Calculated properties

## monoclinic ordered Sc₂Se₂.₅S₀.₅ (Pm)
optB88-vdW results
remark: doubtful: it includes the strain energy of another functional's geometry
energy of mixing from Sc2Se3 and Sc2S3 in the P21/m structure: 0.063 meV/atom

## orthorhombic AuSnSb₂ (Cmmm), pressurized to 2 GPa
rev-vdW-DF2 results
remark: doubtful
density of states within about 0.2 eV of the Fermi level: 0.477 states/eV per atom

## monoclinic BiSbSeTe₂ (P2/m), uniaxial [010] strain of +1.5%
LDA results
energy relative to the unstrained cell: 1.181 meV/atom
uniaxial stress, positive in tension: 0.846 GPa

## trigonal ScYN₂ (P3̄m1)
r2SCAN results
hole mass (harmonic mean over directions): 0.409 m_e
shear modulus (Hill average): 139.8 GPa
Young's modulus (Hill average): 335.8 GPa
elastic constant C11: 371.6 GPa
elastic constant C12: 98.29 GPa